Calculated properties

HfTiTa2Nb2C6 in P3m1, +1.2% uniaxial strain along [0001] / PET-OMat-S (machine-learned potential) / energy relative to the unstrained cell: 1.882 meV/atom / uniaxial stress, positive in tension: 4.471 GPa
fluorite-type Al2Au, +0.5% uniaxial strain along [111] / optB88-vdW (remark: without LO-TO splitting) / highest zone-center phonon: 246 cm⁻¹